## AlN(10-10) with one NH2 on each surface Al atom and one H on each surface N atom, C atom (in C2H7AlN; bonded to 3 H and C) of the adsorbed product of the step N-AlEt2* + NH3 → N-AlEt(NH2)* + C2H6 (earlier: AlEt3 monomer binds at N-H and loses Et as C2H6), adsorbate coverage of 1.08 per nm²
r2SCAN ΔSCF on r2SCAN+rVV10 geometries results
remark: not checked against measurements; the product may have lower forms
shift in carbon 1s binding energy from that of carbon bonded to 3 H and one C in the gas-phase AlEt3 monomer: -1.18 eV
initial-state part of the C 1s shift (relative to C bonded to 3 H and C in gaseous AlEt3): -0.14 eV
final-state (screening) part of the C 1s shift (relative to C bonded to 3 H and C in gaseous AlEt3): -1.04 eV